* cubic CsPbF3 [Pm-3m], -0.75% uniaxial strain along [001]: PBEsol hole effective mass mh* harmonically averaged over directions 0.314 m_e, strain energy per atom -0.190 meV per atom, σ (uniaxial, tension positive) -0.789 GPa
* Pb2SSe [Amm2]: LDA hole effective mass mh* harmonically averaged over directions 0.243 m_e
* h-boron nitride [#194]: SCAN (remark: doubtful) hole effective mass mh* harmonically averaged over directions 1.019 m_e
* Mg5S4Te [#160]: PBEsol hole effective mass mh* harmonically averaged over directions 0.436 m_e
* GaFeLa2O6 [#148]: PBE (remark: doubtful) hole effective mass mh* harmonically averaged over directions 1.125 m_e
* rock-salt caesium iodide, (001) plane strained biaxially by +3%: PBE hole effective mass mh* harmonically averaged over directions 1.177 m_e
* anatase hafnium dioxide [#141], (001) plane strained biaxially by -0.5%: PBEsol (remark: doubtful) hole effective mass mh* harmonically averaged over directions 1.101 m_e
* TiC3O8 [C2]: mBJ (remark: doubtful) hole effective mass mh* harmonically averaged over directions 5.990 m_e